DFT results

bare Mo(110), MoCl5 adsorbed on a full inhibitor layer of 1-hexene (bound by BuCHCH2 → BuCHCH2*; 3.3 per nm²), less one molecule per cell,, 1.54 nm² cell | r²SCAN+rVV10 (remark: the inhibitors move aside, over an unknown barrier) | shortest Mo–Mo distance between the molecule and the surface: 2.53 Å | vertical position of the precursor's Mo atom relative to the topmost non-hydrogen atom of the unperturbed layer, positive above: -3.2 Å | net Bader charge of the adsorbed molecule: -2.17 e